Computed values

Q: What does MS-PBEl give for Ag4Al5 in P-1, no. 2?
A: The near-Fermi-level density of states (DOS, window half-width ≈ 0.4 eV) is 0.314 states/eV per atom.

Task: estimate the r2SCAN-L result for AgPtTi in P2/m, no. 10.
Answer: near-Fermi-level density of states (DOS, window half-width ≈ 0.4 eV) 0.884 states/eV per atom, spin polarization near E_F 26.70 % and highest spin magnetic moment among all atomic sites 0.753 μB